Computed values

We ran r2SCAN+rVV10 with HSE06 band edges on Cu on the Ta site in CuRb2Se4Ta in Fddd (at the defect's most favorable μ limit) and found that its formation energy at the VBM for charge state -4 is 11.79 eV.
We ran DFT-HSE06 on the (1 0 3) surface plane of CuIrS4Sn in Imma (terminated by Cu over 2 S, from the bulk band edges) and found that its EA is 4.46 eV.
We ran r2SCAN with HSE06 band edges on C at the O position in barium metaantimonate in P-31m (remark: further charges may be stable) and found that its E_ZPL (hole capture, initial charge 0) is 2.97 eV, its structural relaxation energy after a defect of charge 0 captures a hole is 1.10 eV, its average phonon energy for hole capture in charge state 0 is 46 meV, its Huang–Rhys factor S (lower bound, hole capture, q = 0) is 23.8, its classical activation barrier to radiationless hole capture at a centre of charge 0 is 0.80 eV and its peak photon energy emitted if hole capture by the 0 charge state is radiative is 1.87 eV.
When Mg at the Si position adjacent to Mg at the Si position in β-trisilicon tetranitride is calculated with PBE0, the (2-/3-) level relative to the valence band maximum is 2.69 eV.
When the (0 0 1) surface plane of α-zinc pyrovanadate in C2/c (terminated by Zn over O) is calculated with DFT-r2SCAN, the γ_surf is 0.68 J m⁻².
When Zr diffusing interstitially in rutile tin(IV) oxide in P4_2/mnm (net charge +4) is calculated with DFT-HSE06, the energy barrier for migration along [0 0 1] is 1.28 eV.
When the (1 0 1) surface plane of Cu2HgSe4Si in I-42m (terminated by half a layer of Hg over Se, from the bulk band edges) is calculated with DFT-r2SCAN, the ionization energy is 4.85 eV.
When a neutral missing Cu atom in CuSiZr in Pnma (in the copper-rich limit) is calculated with DFT-r2SCAN, the formation energy before relaxation is 1.48 eV and the change in total magnetic moment is 0.0 μ_B.
We ran DFT-r2SCAN on the (0 0 1) surface plane of Ga3Nd5 in I4/mcm (terminated by Ga over 2 Nd) and found that its work function Φ is 4.02 eV.
When vanadium at the Cu position in AgCu2PS4 in Pmn2_1 (at the defect's most favorable μ limit) is calculated with r2SCAN with HSE06 band edges, the formation energy at the VBM for charge state -4 is 11.56 eV.
We ran DFT-r2SCAN on the (01-12) surface plane of Pb2Pd3Se2 in R-3m (terminated by PdPb2 over Se) and found that its work function Φ is 3.62 eV.
When Al at the Ge position in Cu2GeS2Se2Zn in Pmn2_1 (at the defect's most favorable μ limit) is calculated with r2SCAN with HSE06 band edges, the midgap formation energy is 0.36 eV.
When Ac on the Cs site in Ac2Cs2Se6Zr in C2/m (at the defect's most favorable μ limit) is calculated with r2SCAN+rVV10 with HSE06 band edges (remark: further charges may be stable), the midgap formation energy is 0.54 eV.
We ran DFT-HSE06 on Li at the Zn position in HgSe4Zn3 in Pmn2_1 (4b (0.25, 0.34, 0.49)) and found that its (0/-) level relative to the valence band maximum is 0.06 eV and its (0/-) level's depth below the conduction band minimum is 1.63 eV.
When C on P's site in NaP in P212121 (site 4a at 0.11 0.56 0.53, in the growth that favours it most) is calculated with r2SCAN with HSE06 band edges, the midgap formation energy is 2.62 eV.
We ran PBE0 on Fe at the Ga position adjacent to Al at the Ga position in beta-gallium sesquioxide and found that its E_b for Al_Ga⁰ + Fe_Ga⁺ -> (Al_Ga–Fe_Ga)⁺ (isolated defects minus complex) is 0.01 eV, its E_b for Al_Ga⁰ + Fe_Ga⁰ -> (Al_Ga–Fe_Ga)⁰ (isolated defects minus complex) is 0.02 eV and its E_b for Al_Ga⁰ + Fe_Ga⁻ -> (Al_Ga–Fe_Ga)⁻ (isolated defects minus complex) is 0.04 eV.
When Ga vacancy in zinc-blende GaN in F-43m is calculated with r2SCAN with HSE06 band edges, the (0/-) level relative to the valence band maximum is 1.48 eV, the (0/-) level's depth below the conduction band minimum is 1.53 eV, the (2-/3-) level relative to the valence band maximum is 2.77 eV and the (2-/3-) level's depth below the conduction band minimum is 0.23 eV.
We ran DFT-r2SCAN on the (010) surface of La3AlO6 in Cmc21 (ending in 2 O over O, from the bulk band edges) and found that its ionization energy is 5.70 eV.
We ran DFT-r2SCAN on Cu and Si on each other's sites in CuSi2P3 in Imm2 (charge: 0) and found that its energy required to interchange two atoms on nearby lattice sites is 1.44 eV.
We ran DFT-r2SCAN on a dilute P impurity in AlC4Ti3 in Pm-3m (remark: it replaces C) and found that its enthalpy of dissolution per solute atom at saturation is 0.99 eV and its solute misfit volume is 10.1 Å³ per solute atom.
When the (1 1 0) surface plane of AlPtTa in F-43m (terminated by AlPtTa over AlPtTa) is calculated with DFT-r2SCAN, the γ_surf is 2.59 J m⁻².
When Se at the O position in cubic diindium trioxide is calculated with r2SCAN with HSE06 band edges (remark: further charges may be stable), the E_ZPL (hole capture, initial charge 0) is 1.47 eV, the structural relaxation energy after a defect of charge 0 captures a hole is 0.70 eV, the average phonon energy for hole capture in charge state 0 is 37 meV, the Huang–Rhys factor S (lower bound, hole capture, q = 0) is 18.8, the classical activation barrier to radiationless hole capture at a centre of charge 0 is 0.21 eV and the peak photon energy emitted if hole capture by the 0 charge state is radiative is 0.77 eV.
We ran DFT-r2SCAN on the (10-11) surface plane of HfN2Ti in R-3m (terminated by half a layer of Ti over N) and found that its mean in-plane tensile surface stress is 0.6 N/m.
We ran r2SCAN+U on the (0001) surface of CaFe2Sb2(PO4)6 in R-3 (ending in Fe over 3 O) and found that its Fe magnetic moment (topmost sites, within atomic spheres) is 3.80 μ_B.